Task: estimate the r2SCAN with half a core hole result for an O atom (neighbours Ga at 1.91 Å (which has 4 O), Ga at 1.92 Å (4 O), In at 2.26 Å (5 O); 1.64 Å from the defect) at an O vacancy (charge +2; the missing O was bonded to 3 Ga; nearest metals Ga at 1.9 Å, Ga at 2.1 Å, Ga at 2.4 Å, Ga at 3.1 Å and In at 3.3 Å) in amorphous InGaO_x (In/Ga = 1/2) (1 eV broadening, energy scale calibrated to ZnO's measured peak) (remark: not checked against measurements; a learned potential made the glass).
Answer: O K-edge XANES peak height (absolute cross section, peak 1 of 3) 1.37 Mb, maximum cross-section σ_max of O K-edge absorption peak 2 of 3 0.42 Mb and maximum cross-section of the 3rd of 3 peaks in the O K-edge absorption spectrum 0.47 Mb

Q: What does r2SCAN with a full core hole give for an O atom (neighbours Ga at 1.82 Å (which has 4 O), Ga at 1.84 Å (4 O), Ga at 1.99 Å (5 O)) in amorphous GaZnO_x (Ga/Zn = 2/1) (defect-free, quenched sample 3, 1 eV broadening, energy scale calibrated to ZnO's measured peak) (remark: not checked against measurements; a learned potential made the glass)?
A: The O K-edge XANES peak height (absolute cross section, peak 1 of 3) is 1.23 Mb, the maximum cross-section σ_max of O K-edge absorption peak 2 of 3 is 1.05 Mb and the maximum cross-section of the 3rd of 3 peaks in the O K-edge absorption spectrum is 0.60 Mb.